DFT results

Within HSE06@PBE, monoclinic HfSi₂N₄ (space group P2₁/m) is found to have a computed band gap of 3.65 eV.

Within HSE06, TeMoO6 (space group P4/mmm) (at 4.5 GPa) is found to have a computed band gap of 1.93 eV.

hexagonal K₃Cl₂Br (space group P6̄m2) was studied in HSE06@PBE, where its computed band gap equals 5.43 eV.

Within LDA, trigonal ScBP₂ (space group P3̄m1) is found to have a computed band gap of 0.00 eV.